| formula | space group | system | functional | remark | result |
|---|---|---|---|---|---|
| Ca2Mg5As3N2 | I4/mmm | - | PBEsol | - | density of electronic states g(E) within roughly 0.4 eV on either side of the Fermi level 0.468 states/eV per atom |
| BiSb5SeTe8 | P1 | - | r2SCAN+D3(BJ) | - | a-axis length 4.268 Å; lattice parameter b 11.29 Å; c 11.51 Å |
| ordered AlSb₀.₂₅P₀.₇₅ | P4̄3m | - | r2SCAN | doubtful | direction-averaged optical dielectric constant 8.128; directionally averaged long-wavelength refractive index 2.851 |
| Bi2Te3-type In2Te3 | R-3m | sheet, 2 layers | r2SCAN+D3(BJ) | - | density of electronic states g(E) within roughly 0.2 eV on either side of the Fermi level 0.314 states/eV per atom |
| RuNi₃Cu₂ | P3m1 | (112̄0) surface, 7.6 Å thin film | HISS | doubtful: it includes the strain energy of another functional's geometry | surface energy σ 1.5 J/m^2 |
| Cr₈Rh | I4/mmm | (101) surface, 8.1 Å thin film | r2SCAN+rVV10 | - | surface energy σ 3.7 J/m^2 |
| K₂ScRuO₆ | Fm3̄m | neutral vacant oxygen site, 40 atoms per supercell | r2SCAN | - | density of electronic states g(E) within roughly 0.4 eV on either side of the Fermi level 0.471 states/eV per atom |
| V₁₁Co | Immm | (001) surface, 18.4 Å thin film | HSE06 | - | work function Φ 4.9 eV |
| Cu2HgSnS4 | I-42m | Pb substituting for Sn, 1 in 4 | r2SCAN | - | a-axis length 5.605 Å; c 10.98 Å; doped-site bond distance d_avg, averaged over the 4 nearest neighbours 2.580 Å; change in average atomic volume 1.032 % |
| Ca₂Zn₃GaGe₄ | P4̄m2 | neutral zinc-on-germanium antisite (site 3 of 3), 30 atoms per supercell | HSE06 | - | density of electronic states g(E) within roughly 0.4 eV on either side of the Fermi level 0.228 states/eV per atom |
| RuPdGa2 | - | (110) film, about 9 Å thick | PBEsol | - | density of electronic states g(E) within roughly 0.2 eV on either side of the Fermi level 0.496 states/eV per atom |
| MoInO₄ | Cmmm | (010) surface, 13.6 Å thin film | HISS | - | net spin moment 0.2 Bohr magnetons per atom |